compound & case & method & remark & dissociation energy D_0 [eV] \\
\hline
gas-phase dissociation Ru(CO)3(tBu-dad)⁻ → Ru(CO)3⁻ + tBu-dad & tBu-dad: 1,4-di-tert-butyl-1,4-diazabutadiene & ωB97M-V//ωB97X-D3(BJ) & not checked against measurements & 2.10 \\
loss of neutral OH from Pb(OH)₄⁻ to form Pb(OH)₃⁻ in the gas phase & - & ωB97M-V//ωB97X-D3(BJ) & not checked against measurements & 1.02 \\
gas-phase dissociation ZnEt(OtBu)⁻ → Zn(OtBu) + C2H5⁻ & - & ωB97M-V//ωB97X-D3(BJ) & not checked against measurements; the ion is at best metastable & 3.09 \\
gas-phase dissociation Zr(MeCp)Me⁻ → Zr(MeCp) + CH3⁻ & - & ωB97M-V//ωB97X-D3(BJ) & not checked against measurements; a ground state's spin is unsure & 3.43 \\
gas-phase dissociation Ga(allyl)3⁻ → Ga(allyl)2 + allyl⁻ & - & ωB97M-V//ωB97X-D3(BJ) & not checked against measurements & 2.45 \\
gas-phase dissociation EtCp⁻ → C7H8⁻ (SMILES CCC1=CC=C[C]1) + H & parent molecule: ethylcyclopentadienyl radical & ωB97M-V//ωB97X-D3(BJ) & not checked against measurements & 4.91 \\
loss of neutral NH₂ from TiCl(NH₂)₂⁻ to form TiCl(NH₂)⁻ in the gas phase & - & ωB97M-V//ωB97X-D3(BJ) & not checked against measurements; a ground state's spin is unsure & 3.66 \\
dissociation of InClI⁻ into InCl and I⁻ in the gas phase & - & ωB97M-V//ωB97X-D3(BJ) & not checked against measurements & 1.14 \\
removal of one neutral fluorine atom from RuF₆⁺ in vacuum to leave RuF₅⁺ & - & ωB97M-V//ωB97X-D3(BJ) & not checked against measurements; a ground state's spin is unsure; the ion may have a lower form & 0.15 \\
O⁺ elimination from ReOCl₂⁺ in vacuum to yield ReCl₂ & - & ωB97M-V//ωB97X-D3(BJ) & not checked against measurements; a ground state's spin is unsure & 11.05 \\
removal of one neutral hydrogen atom from PO₂H⁺ in vacuum to leave PO₂⁺ & - & ωB97M-V//ωB97X-D3(BJ) & not checked against measurements & 1.91 \\
gas-phase dissociation SiMe3(O2CH)⁻ → SiMe3⁻ + O2CH & - & ωB97M-V//ωB97X-D3(BJ) & not checked against measurements; the ion is at best metastable & 3.68 \\
dissociation of SbHCl₂⁻ into SbHCl and Cl⁻ in the gas phase & - & ωB97M-V//ωB97X-D3(BJ) & not checked against measurements & 1.52 \\
gas-phase dissociation AlCpH⁻ (rearranged) → AlCp + H⁻ & - & ωB97M-V//ωB97X-D3(BJ) & not checked against measurements & 1.48 \\
the gas-phase dissociation OsH⁺ → Os⁺ + H & - & ωB97M-V//ωB97X-D3(BJ) & not checked against measurements & 2.79 \\
gas-phase dissociation GaMe(OAc)⁻ → Ga(OAc) + CH3⁻ & - & ωB97M-V//ωB97X-D3(BJ) & not checked against measurements & 2.49 \\
removal of one neutral hydrogen atom from SnH₂Br₂⁺ in vacuum to leave SnHBr₂⁺ & - & ωB97M-V//ωB97X-D3(BJ) & not checked against measurements & 1.02 \\
gas-phase dissociation PMe2(OSiMe3)⁺ → PMe(OSiMe3)⁺ + CH3 & - & ωB97M-V//ωB97X-D3(BJ) & not checked against measurements & 2.36 \\
dissociation of AlHF⁻ into AlF and H⁻ in the gas phase & - & ωB97M-V//ωB97X-D3(BJ) & not checked against measurements & 1.83 \\
PtO⁻ formation by gas-phase elimination of atomic Cl from PtOCl⁻ & - & ωB97M-V//ωB97X-D3(BJ) & not checked against measurements & 4.80 \\
the gas-phase dissociation HfCl(OH)⁺ → Hf(OH) + Cl⁺ & - & ωB97M-V//ωB97X-D3(BJ) & not checked against measurements & 11.01 \\
H⁺ elimination from BH(OH₂)⁺ in vacuum to yield B(OH₂) & - & ωB97M-V//ωB97X-D3(BJ) & not checked against measurements & 10.41 \\
dissociation of TeOF₄⁻ into TeOF₃ and F⁻ in the gas phase & - & ωB97M-V//ωB97X-D3(BJ) & not checked against measurements; unsure, as CCSD(T) disagrees & 3.52 \\
gas-phase dissociation SnCl2(PMe3)⁺ → SnCl2⁺ + PMe3 & - & ωB97M-V//ωB97X-D3(BJ) & not checked against measurements & 3.08 \\
dissociation of SeO₂F₂⁻ into SeOF₂ and O⁻ in the gas phase & - & ωB97M-V//ωB97X-D3(BJ) & not checked against measurements & 3.47 \\
gas-phase dissociation Sc(MeCp)⁺ → Sc⁺ + MeCp & - & ωB97M-V//ωB97X-D3(BJ) & not checked against measurements & 4.52 \\
BBr⁻ formation by gas-phase elimination of atomic H from BHBr⁻ & - & ωB97M-V//ωB97X-D3(BJ) & not checked against measurements & 3.50 \\
the gas-phase dissociation Hdmap⁺ → (CH3)2NCH2CHCH3 + OH⁺ & parent molecule: 1-dimethylamino-2-propanol & ωB97M-V//ωB97X-D3(BJ) & not checked against measurements & 9.56 \\
gas-phase dissociation Rh(acac)3⁺ → Rh(acac)2⁺ + acac & acac: acetylacetonato & ωB97M-V//ωB97X-D3(BJ) & not checked against measurements; a ground state's spin is unsure & 2.85 \\
the gas-phase dissociation GeH3(OiPr)⁺ → GeH3 + OiPr⁺ (rearranged) & - & ωB97M-V//ωB97X-D3(BJ) & not checked against measurements & 0.06 \\
the gas-phase dissociation AlHPh⁺ → AlH⁺ + Ph & - & ωB97M-V//ωB97X-D3(BJ) & not checked against measurements & 4.15 \\
gas-phase dissociation SiH2Ph⁻ → SiHPh⁻ + H & - & ωB97M-V//ωB97X-D3(BJ) & not checked against measurements & 3.19 \\